formula; space group; case; functional; remark; ΔE_sub [eV]
Pt2Si; P31m; Ir substituting for Pt (11-fold site), 1 in 18; rev-vdW-DF2; doubtful: it includes the strain energy of another functional's geometry; 0.62
YAgAl4Ge2; R-3m; Cu substituting for Ag, 1 in 4; GGA-PBEsol; -; -0.59
Sr4SnO6; R-3c; Pb substituting for Sn, 1 in 4; DFT-LDA; doubtful: it includes the strain energy of another functional's geometry; 2.72
Zn₃AuSc₄; P4/mmm, no. 123; lithium on the zinc site (site 3 of 3), 1/12 substitution; HSE; -; 0.90
Bi₄CuTe₇; P3̄m1, no. 164; tin on the bismuth site (site 2 of 2), 1/12 substitution; PET-OMat-S (machine-learned potential); doubtful: it includes the strain energy of another functional's geometry; 0.04
Heusler Ni₂LiGe; Fm3̄m, no. 225; platinum on the nickel site, 1/16 substitution; r2SCAN+rVV10; -; -0.40
Sc₁₀Sb₃Te₃; P6̄2m, no. 189; iodine on the tellurium site, 1/6 substitution; r²SCAN; -; 1.59
GdSeO₃Cl; Pnma, no. 62; nitrogen on the oxygen site (2-fold site), 1/12 substitution; HSE; -; 4.83
GaMg₂Ca₃; C2/m, no. 12; lithium on the gallium site, 1/6 substitution; GGA-PBEsol; -; 0.87
Ti3Sn; Pm-3m; Na substituting for Sn, 1 in 8; PET-OMat-S (machine-learned potential); -; 3.61
Mg3Cu8Zn; Cm; Ag substituting for Cu (site 3 of 4), 1 in 24; GGA-PBEsol; -; 0.29
CuAu-type BiLi; -; antimony on the bismuth site, 1/16 substitution; GGA-PBEsol; -; 0.00
SC16 gallium arsenide; Pa3̄, no. 205; antimony on the gallium site, 1/32 substitution; optB88-vdW; doubtful: it includes the strain energy of another functional's geometry; 1.06
Nb₄Ti₂N₃; Cm, no. 8; tungsten on the niobium site (site 3 of 3), 1/12 substitution; PET-OMat-S (machine-learned potential); -; 0.86
Sn₂AlLa₉; P4/mmm, no. 123; bismuth on the tin site, 1/4 substitution; MS-B86bl; doubtful: it includes the strain energy of another functional's geometry; -0.11
Y₅Si₃; Fmmm, no. 69; aluminum on the silicon site (10-fold site), 1/12 substitution; HSE; -; 0.63